Computed values

formula & space group & case & functional & remark & result \\
\hline
Mg4S2SeTe & Cm, #8 & - & MS0 & - & directional harmonic mean hole mass ⟨1/m_h*⟩⁻¹ 0.444 mₑ \\
Zr3S2Se4 & P3m1, #156 & - & rVV10 & - & directional harmonic mean hole mass ⟨1/m_h*⟩⁻¹ 0.271 mₑ; Voigt–Reuss–Hill shear modulus 22.80 GPa; VRH-averaged elastic modulus E 56.62 GPa; elastic constant C11 113.7 GPa; elastic constant C12 25.32 GPa \\
SrTa2SO5 & Cm, #8 & - & HSE06 & doubtful & directional harmonic mean hole mass ⟨1/m_h*⟩⁻¹ 4.323 mₑ \\
Ag3TlBi2O6 & C2/m, #12 & - & r2SCAN & - & directional harmonic mean hole mass ⟨1/m_h*⟩⁻¹ 1.648 mₑ; largest normal-mode wavenumber at the simulation cell's Brillouin-zone center 545.6 1/cm \\
SiGe3S4Se4 & P1 & - & PBEsol & doubtful & directional harmonic mean hole mass ⟨1/m_h*⟩⁻¹ 0.738 mₑ \\
MgHgSn2As4 & I-4 & - & HSE06 & - & directional harmonic mean hole mass ⟨1/m_h*⟩⁻¹ 0.094 mₑ; excess enthalpy over a mechanical mixture of I-42d HgSnAs2 and I-42d MgSnAs2 0.770 meV per atom \\
KCd2InTe2Se2 & Fmm2, #42 & - & r2SCAN & - & directional harmonic mean hole mass ⟨1/m_h*⟩⁻¹ 0.438 mₑ; largest normal-mode wavenumber at the simulation cell's Brillouin-zone center 222.6 1/cm \\
NaIn2GaI4 & P2/m & - & mBJ & doubtful & directional harmonic mean hole mass ⟨1/m_h*⟩⁻¹ 0.282 mₑ \\
Rb2AuI & Cmcm, #63 & - & r2SCAN & - & directional harmonic mean hole mass ⟨1/m_h*⟩⁻¹ 1.043 mₑ \\
CdPbSe2 & C2/m, #12 & - & rev-vdW-DF2 & - & directional harmonic mean hole mass ⟨1/m_h*⟩⁻¹ 0.327 mₑ; largest normal-mode wavenumber at the simulation cell's Brillouin-zone center 151.9 1/cm \\
Ba2MgCrO6 & Fm-3m & - & HSE06 & doubtful & directional harmonic mean hole mass ⟨1/m_h*⟩⁻¹ 3.064 mₑ \\
MgAgGaTe3 & Cm & - & r2SCAN & doubtful & directional harmonic mean hole mass ⟨1/m_h*⟩⁻¹ 0.607 mₑ \\
ZrW2O8 (zirconium tungstate) & P-3m1, #164 & - & r²SCAN+D3(BJ) & doubtful & directional harmonic mean hole mass ⟨1/m_h*⟩⁻¹ 3.386 mₑ \\
HgZn2Se3 & C2, #5 & - & r2SCAN & - & directional harmonic mean hole mass ⟨1/m_h*⟩⁻¹ 0.465 mₑ \\
PtSe6Br2 & P-1, #2 & - & PBEsol & - & directional harmonic mean hole mass ⟨1/m_h*⟩⁻¹ 0.823 mₑ \\
CdZn2S3 & P3m1, #156 & biaxial ε_∥ = +2.4%, (11-20) plane & GLLB-SC & - & directional harmonic mean hole mass ⟨1/m_h*⟩⁻¹ 0.507 mₑ \\
InGaS2 & C2/c, #15 & - & PBEsol & - & directional harmonic mean hole mass ⟨1/m_h*⟩⁻¹ 0.466 mₑ; Voigt–Reuss–Hill shear modulus 10.83 GPa; VRH-averaged elastic modulus E 28.08 GPa; ν (Hill average) 0.296; isotropic aggregate V_P 2.905 km/s \\
BaMgLi2V2O8 & P-3, #147 & - & r²SCAN+D3(BJ)-ATM & doubtful & directional harmonic mean hole mass ⟨1/m_h*⟩⁻¹ 2.991 mₑ \\
Sr3GeO & Imma, #74 & - & OFR2 & - & directional harmonic mean hole mass ⟨1/m_h*⟩⁻¹ 0.127 mₑ \\
Zr3Se2SH3Cl3 & Cm, #8 & - & rVV10 & doubtful & directional harmonic mean hole mass ⟨1/m_h*⟩⁻¹ 0.772 mₑ \\
Na3Sr3Zn3BiAs2 & Imm2, #44 & - & r2SCAN & doubtful & directional harmonic mean hole mass ⟨1/m_h*⟩⁻¹ 0.226 mₑ \\
RbPN2 & I4/mcm, #140 & - & r2SCAN & - & directional harmonic mean hole mass ⟨1/m_h*⟩⁻¹ 1.797 mₑ; largest normal-mode wavenumber at the simulation cell's Brillouin-zone center 1424 1/cm; excess enthalpy over a mechanical mixture of I4/mcm RbN3 and I4/mcm RbP3 154.6 meV per atom \\
Pb4AtI7 & Cm, #8 & - & BEEF-vdW & doubtful & directional harmonic mean hole mass ⟨1/m_h*⟩⁻¹ 2.094 mₑ \\
CaO3 & Aea2, #41 & - & optB88-vdW & - & directional harmonic mean hole mass ⟨1/m_h*⟩⁻¹ 2.065 mₑ \\